With rev-vdW-DF2, we obtain for O(ads) on Ir(211) with an existing CH2CHCH2 coverage of 1.8 nm⁻² (A = 1.09 nm²) (remark: this method missed its lab check on clean surfaces) an E_f (vs. H2O(g), H2(g)) of -0.10 eV and a shift in adsorption energy vs. the clean surface (positive if weaker) of 0.10 eV.
Calculations on the H interstitial near the amorphous HfO2/monolayer WS2 interface (6.0 Å into the amorphous HfO2 from interface 1, bonded to 1 O at charge +1, bonded to 2 Hf at charge -1, Fermi level at the VBM of monolayer WS2, against H2 molecules) with HSE06+D3(BJ) (remark: one site in one model; not checked against measurements) yield a defect formation energy in charge state 0 of 2.42 eV and a defect formation energy in charge state -1 of 3.36 eV.
Calculations on CH2 adsorbed on Rh(111) precovered with 1.9 acac per nm² (1.57 nm² cell, acac: acetylacetonate) with rev-vdW-DF2 (remark: this method missed its lab check on clean surfaces) yield an E_f (vs. CH4(g), H2(g)) of 0.79 eV.
Calculations on atomic O adsorbed on Ru(10-15) precovered with 0.6 cymene per nm² (1.69 nm² cell, cymene: p-cymene) with r²SCAN+rVV10//rev-vdW-DF2 (remark: the same calculation in rev-vdW-DF2 missed its lab check on clean surfaces; the search may have missed a lower arrangement of the layer) yield an E_f (vs. H2O(g), H2(g)) of -0.81 eV.
With DFT (r2SCAN), we obtain for V_Ga close to the interface of Al2O3 on the Ga-terminated (001) face of GaAs (3.2 Å into the GaAs from interface 1, the upper cation-terminated (001) face of GaAs against Al2O3, at a site bonded to 4 As, Fermi level at the VBM of GaAs, against α-Ga) (remark: one site in one model; includes a wider rearrangement of the stack; the defect moves or rebonds away from this site; not converged with the cell's size; not checked against measurements) a defect formation energy in charge state +3 of 1.65 eV, a defect formation energy in charge state +2 of 1.73 eV and a defect formation energy in charge state +1 of 1.65 eV.
With HISS, we obtain for an In vacancy in the interface region of Al2O3 on In-terminated InP(001) (1.2 Å into the InP from interface 1, the upper cation-terminated (001) face of InP against Al2O3, at a site bonded to 2 O + 2 P, Fermi level at the VBM of InP, against tetragonal In) (remark: one site in one model; includes a wider rearrangement of the stack; not converged with the cell's size; a hybrid's energy for a metal is a doubtful reference; not checked against measurements) a defect formation energy in charge state +1 of 1.27 eV.
Calculations on atomic O adsorbed on Al/Rh-terminated RhAl(110) precovered with 8.9 O per nm² (1.01 nm² cell) with RPBE//rev-vdW-DF2 (remark: the same calculation in rev-vdW-DF2 missed its lab check on clean surfaces; the surface itself rearranges; the layer rearranges into a higher form than its reference, and a lower one may exist; may include a further rebuilding of the surface) yield an E_f (vs. H2O(g), H2(g)) of 0.22 eV and a shift in adsorption energy vs. the clean surface (positive if weaker) of 0.35 eV.
Calculations on atomic H adsorbed on Si-terminated MnP-type RhSi(011) (axes b < a < c) precovered with 6.3 Cl per nm² (A = 1.58 nm²) with rev-vdW-DF2 (remark: this method missed its lab check on clean surfaces) yield a ΔE_form, H2(g) reference of -0.39 eV and a shift in adsorption energy vs. the clean surface (positive if weaker) of -0.10 eV.
Calculations on O_i near the a-HfO2/a-SiO2 interface (1.0 Å into the amorphous HfO2 from interface 2, bonded to 2 Hf + 1 O at charge +2, bonded to 2 Hf + 1 Si at charge -2, Fermi level at the VBM of amorphous HfO2, against O2 molecules) with hybrid DFT (HSE06) (remark: one site in one model; the defect moves or rebonds away from this site; not checked against measurements) yield a defect formation energy in charge state 0 of 0.53 eV and a defect formation energy in charge state -1 of 3.16 eV.
With rev-vdW-DF2, we obtain for Ni(CH2CHCH2)Cp adsorbed on Ni/Si-terminated NiSi(111) precovered with 2.6 H per nm² (A = 1.16 nm²) (remark: this method missed its lab check on clean surfaces) a formation energy from gas-phase (allyl)(cyclopentadienyl)nickel of -1.22 eV and a shift in adsorption energy vs. the clean surface (positive if weaker) of 0.70 eV.
With HISS, we obtain for O_i near the a-Al2O3/a-In3GaZn2O8 interface (2.2 Å into the amorphous Al2O3 from interface 1, bonded to 1 Al + 1 In + 1 O at charge +2, bonded to 2 Al + 1 In at charge -2, Fermi level at the VBM of amorphous In3GaZn2O8, against O2 molecules) (remark: one site in one model; the defect moves or rebonds away from this site; its depth differs with its charge; not checked against measurements) a defect formation energy in charge state -2 of 6.31 eV.
Calculations on an N vacancy near the SiO2/Al0.25Ga0.75N interface, polar faces of Al0.25Ga0.75N (3.2 Å into the Al0.25Ga0.75N from interface 2, the N face, (000-1), of Al0.25Ga0.75N against SiO2, at a site bonded to 2 Al + 2 Ga, Fermi level at the VBM of Al0.25Ga0.75N, against N2 molecules) with hybrid DFT (HSE06) (remark: one site in one model; includes a wider rearrangement of the stack; not converged with the cell's size; not checked against measurements) yield a defect formation energy in charge state +1 of 0.84 eV and a defect formation energy in charge state 0 of 4.46 eV.
Calculations on N_O near the a-Al2O3/a-InGaZn4O7 interface (6.4 Å into the amorphous InGaZn4O7 from interface 1, at a site bonded to 1 Ga + 1 In + 2 Zn, Fermi level at the VBM of amorphous InGaZn4O7, against N2 molecules and O2 molecules) with HISS (remark: one site in one model; not checked against measurements) yield a defect formation energy in charge state 0 of 4.78 eV and a defect formation energy in charge state -1 of 6.19 eV.
Calculations on CH3C(CH2)NCHCHNC(CH3)CH3 on Al-terminated NiAl(100) with RPBE//rev-vdW-DF2 (remark: the same calculation in rev-vdW-DF2 missed its lab check) yield a formation energy (gas-phase references: CH4, NH3, H2) of 8.41 eV.
Calculations on interstitial O in amorphous InGaZnO4 of low density (5.53 g/cm³) (at a site where it rests at charge 0 as a peroxide ion, with O bonded to Ga at 1.86 Å, and O bonded to Zn at 2.12 Å, Zn at 2.14 Å, In at 2.22 Å, Fermi level at the conduction band minimum, against ½O2) with DD-PBE0 (remark: a learned potential made the glass; not checked against measurements, and a related check on crystals missed; a single hole may be bound too weakly; one site in one model) yield a formation energy in charge state -1 of -0.53 eV.
Calculations on SiH2CH3/N(CH3)2-covered tetragonal WSi2(112) (Si-terminated, 4.0 N(CH3)2/nm²) (A = 1.24 nm²) with RPBE//rev-vdW-DF2 (remark: the same calculation in rev-vdW-DF2 missed its lab check on clean surfaces) yield a formation energy (gas-phase references: CH4, SiH4, H2) of 0.92 eV.